First-principles data

harmonic transition-state theory on r²SCAN+rVV10//rev-vdW-DF2 gives the surface reaction MoOF_ads → MoO_ads + F_ads on single-crystal Mo(321) (remark: the same calculation in rev-vdW-DF2 missed its lab check on barriers) a log10 of the forward rate constant in s⁻¹ (200 °C) of 8.3, a log10 of the forward rate constant in s⁻¹ (300 °C) of 9.1, a log10 of the forward rate constant in s⁻¹ (400 °C) of 9.6 and a log10 of the backward rate constant in s⁻¹ (300 °C, per site at unit coverages) of 3.8.
r²SCAN gives a Ga atom (with a share of the trapped electrons; neighbours O at 1.83, 1.88 and 1.88 Å; nearest metal In at 2.74 Å; 6.31 Å from the defect) at interstitial H (charge -1; as a hydroxyl; nearest metals In at 2.7 Å, In at 2.8 Å, In at 2.8 Å, Ga at 2.8 Å and Ga at 2.9 Å) in amorphous InGaZnO4 of low density (4.75 g/cm³) (remark: a learned potential made the glass; it may ionize in a larger cell; metals trap two of the electrons, and in HSE06 such forms are almost never as stable as charge +1; includes a lasting rearrangement of the glass) a gain of s electrons in the atom's sphere (relative to the same atom without the defect) of 0.07.